Computed values

Calculations on the reaction Si-O + H2S → Si-SH + H-O of one molecule with one Si-O bond in borophosphosilicate glass with three B and two P to 14 Si (modelled as Si28B6P4O75) (at one 1.62 Å bond picked as typical, with the attacked Si bonded to 4 O, and the leaving O to 2 Si at an angle of 136° to the bond) with r2SCAN+rVV10 (remark: not checked against measurements; the glass is a bond-switching model) yield a relative energy ΔE of the reactant complex (free gas + empty glass = 0) of 0.49 eV.

With PBE0-D3(BJ) on r2SCAN+rVV10 geometries, we obtain for the reaction Si-N + CH3OH → Si-OCH3 + H-N of one molecule with one Si-N bond in SiOCN (amorphous, 11 at% H, model formula Si$_{40}$O$_{40}$N$_{18}$C$_{10}$H$_{14}$) (at one 1.78 Å bond picked as typical, with the attacked Si bonded to 1 O, 2 N and 1 C, and the leaving N to 3 Si at angles of 109° and 126° to the bond) (remark: not checked against measurements; the glass is a bond-switching model) a relative energy ΔE of the reactant complex (free gas + empty glass = 0) of -0.17 eV.